Computed values

compound, functional, remark, thermochemical threshold energy at 0 K [eV]
the gas-phase ion-pair formation e⁻ + Rh(PF3) → Rh⁺ + PF3⁻ + e⁻, CCSD(T)//ωB97X-D3(BJ), not checked against measurements; an atom's spin-orbit lowering may be too small, 10.12
gas-phase DEA pathway of NiCl2(PH3) with NiCl2⁻ as the ionic fragment and PH3 as the neutral fragment, r2SCAN-D4//ωB97X-D3(BJ), not checked against measurements, -1.75
gas-phase dissociative ionization e⁻ + GaMe(OiPr) → GaMe⁺ + OiPr + 2 e⁻, ωB97M-V//ωB97X-D3(BJ), not checked against measurements, 10.09
gas-phase dissociative electron attachment e⁻ + AlMe2(vinyl) → AlMe(vinyl) + CH3⁻, ωB97M-V//ωB97X-D3(BJ), not checked against measurements, 3.61